According to LAK with a full core hole on r2SCAN geometries, an O atom (neighbours Ga at 1.81 Å (which has 4 O), Ga at 1.99 Å (5 O), In at 2.10 Å (6 O)) in amorphous ternary oxide containing indium and gallium in a mole ratio of 3 to 1 (defect-free, quenched sample 2, 1 eV broadening, energy scale calibrated to ZnO's measured peak) (remark: such values missed their lab check; a learned potential made the glass) has an onset of the O K-edge absorption (where the cross-section reaches 0.25 Mb) of 532.09 eV, a centroid of the O K-edge absorption (over 528 to 548 eV) of 538.49 eV, a peak energy of the O K-edge absorption (1st of 3 peaks) of 534.8 eV, a peak energy of the O K-edge absorption (2nd of 3 peaks) of 538.0 eV and a peak energy of the O K-edge absorption (3rd of 3 peaks) of 540.0 eV.
At the HSE level, monoclinic (P21/c) ZrO2 with Al on 6.25% of the cation sites, Ga on 6.25% of the cation sites and compensating vacancies on 3.12% of the O sites (stress-free, one quasi-random Zr28Al2Ga2O62 cell) shows a mean static permittivity (at fixed strain) of 18.9, a lowest principal static permittivity (at fixed strain) of 16.8, a middle principal static permittivity (at fixed strain) of 19.3 and a highest principal static permittivity (at fixed strain) of 20.6.
According to B3LYP-D4/C-PCM with no outer waters, Y(HO₂)(OH)(H₂O)₅⁺ (aq) (distorted dodecahedral, singlet, ligand bound by 1 O and 1 OH, protonated at coordinated O; ligand, in any protonation state: peroxide) has a highest harmonic wavenumber of 3851 cm-1.
According to RPBE//rev-vdW-DF2, HCl on Ni/Si-terminated NiSi(111) with 10.4 preadsorbed O atoms/nm² (1.16 nm² cell) (remark: the same calculation in rev-vdW-DF2 missed its lab check on clean surfaces; the surface itself rearranges; the layer rearranges into a lower form than its reference; the layer has a lower arrangement that the search missed; the search may have missed a lower arrangement of the layer; may include a further rebuilding of the surface) has an adsorption energy (negative if bound) of 0.25 eV.
At the r2SCAN on r2SCAN+rVV10 geometries level, Fe in place of Ti paired with a vacancy of O at the 180° domain wall on (100) in tetragonal PbTiO3 (with a and b clamped to SrTiO3, charge +1, defect at (0.5, 0.5, 0.5) and (0, 0.5, 0.5) of the non-polar parent's cell, one defect per 65 Å² of wall, wall moving held flat) (remark: not checked against measurements) shows a barrier for the same area of wall without the defect of 0.330 eV.
At the GGA-PBEsol level, the band of the Ga-O stretch of OH bonded to Ga (mixed with the antisymmetric Ga-O stretch of OH bonded to two Ga; the 2nd highest in wavenumber of 3 such; 2 modes per cell) on hydroxylated β-Ga₂O₃(010) (5.8 terminal OH/nm², 5.8 bridging OH/nm²) (1.4 nm² cell) shows a mean length of the stretching bonds of 1.889 Å.
At the rev-vdW-DF2//r2SCAN+rVV10 level, an inhibitor layer of HCOOH (bound by HCOOH + OH* → CHO2* + H2O) on a-HfO₂ (6.7 OH/nm²) (1.19 nm² cell) (remark: r2SCAN+rVV10 missed its lab check on layers' densities and losses; one patch of a glass that a learned potential made) shows a reaction energy per added molecule (from 0 to 0.8 per nm²) of -0.49 eV, a reaction energy per added molecule (from 0.8 to 1.7 per nm²) of -0.41 eV, a reaction energy per added molecule (from 1.7 to 2.5 per nm²) of -0.56 eV, a reaction energy per added molecule (from 2.5 to 3.3 per nm²) of -0.23 eV, a reaction energy per added molecule (from 3.3 to 4.2 per nm²) of -0.62 eV and a reaction energy per added molecule (from 4.2 to 5 per nm²) of -0.12 eV.
At the r2SCAN+rVV10 level, monoclinic (P21/c) Hf0.5Zr0.5O2 with Er on 12.5% of the cation sites and compensating vacancies on 3.12% of the O sites (stress-free, one quasi-random Hf14Zr14Er4O62 cell) shows an effective coordination number of Er of 6.6, a mean bond length of Er of 2.266 Å, an effective coordination number of Hf of 6.5, a mean bond length of Hf of 2.119 Å, an effective coordination number of Zr of 6.6 and a mean bond length of Zr of 2.137 Å.
At the harmonic transition-state theory on RPBE//rev-vdW-DF2 level, the reaction HN(CH3)2* → CH3NHCH2* + H* on Ru(0001) shows a log10 of the forward rate constant in s⁻¹ (200 °C) of 5.5, a log10 of the forward rate constant in s⁻¹ (300 °C) of 6.7, a log10 of the forward rate constant in s⁻¹ (400 °C) of 7.6, a log10 of the backward rate constant in s⁻¹ (300 °C, per site at unit coverages) of 5.5 and a log10 of the reaction probability per collision from the gas (300 °C) of -7.1.
According to rev-vdW-DF2, the reaction AlCpCl2* → AlCpCl* + Cl* on Al-terminated Al3Ti(110) (remark: this method puts whole depositions too far uphill) has a reaction energy (each species adsorbed separately) of 0.20 eV.
According to HSE06 on r2SCAN geometries, an O atom (bonded to 2 In and 2 Zn; 2.80 Å from the defect) at an O vacancy holding one H (charge +1; as H on metal; the missing O was bonded to 2 In and 1 Zn; nearest metals Zn at 2.1 Å, In at 2.1 Å, In at 2.1 Å, Ga at 3.0 Å and Zn at 3.5 Å) in a-InGaZnO₄ obtained at a quenching rate of 3 K ps⁻¹ (remark: such values missed their lab check; a learned potential made the glass) has a quadrupole coupling C_Q of ¹⁷O of -2.56 MHz.
At the r2SCAN+rVV10 level, the etch step (*Si)SiCl3 + HCl(g) → *SiH + SiCl4(g) (HCl breaking the last Si-Si back bond; once the site has reacted with 2 HCl) on Si(100)-(2×1), with one H on each dimer atom (1.18 nm² cell) (remark: this method missed its lab check on barriers; a lower path may exist; other bonds change too) shows an activation barrier (from the adsorbed state) of 2.22 eV, a transition-state energy (relative to the separated reactants) of 2.06 eV and a reverse barrier (from the adsorbed products) of 1.68 eV.
At the r²SCAN level, an O atom (bonded to 1 In, 2 Ga and 1 Zn at 1.89 to 2.26 Å) in a-InGaZnO (In:Ga:Zn = 1:2:1) (defect-free, quenched sample 4) (remark: such values missed their lab check; a learned potential made the glass) shows a quadrupole coupling C_Q of ¹⁷O of 3.93 MHz and a field-gradient asymmetry η of 0.34.
According to optB88-vdW//r2SCAN+rVV10, the reaction HfCp(NMe2)3 → C11H22HfN3* + H* (by C-H scission; HfCp(NMe2)3 = (cyclopentadienyl)tris(dimethylamido)hafnium) at a full inhibitor layer of 1,2,4-triazole (bound by triazole → C2H3N3*; 2.7 per nm²), less one molecule per cell, on clean W(110) (1.48 nm² cell) (remark: not checked against measurements) has a transition-state energy (relative to the separated reactants) of -1.58 eV, an activation barrier (from the adsorbed state) of 0.50 eV, a shift of the transition-state energy by the inhibitor (inhibited less uninhibited surface, each at its best site) of 0.94 eV and a reaction energy (from the separated reactants to the adsorbed products) of -2.82 eV.
According to PBEsol on r2SCAN geometries, amorphous Ru₅₀Ta₅₀ with an Ta vacancy (mean over sites) (remark: not checked against measurements; a learned potential made the glass; only 2 sites gave a value; sites were chosen for an easy hop of the host's atom) has a formation energy (against bulk Ta) of 3.07 eV.
According to ωB97M-V//ωB97X-D3(BJ), the gas-phase DI channel e⁻ + NiHCl → 2e⁻ + NiH⁺ + Cl (remark: not checked against measurements) has a thermochemical threshold energy at 0 K of 11.96 eV.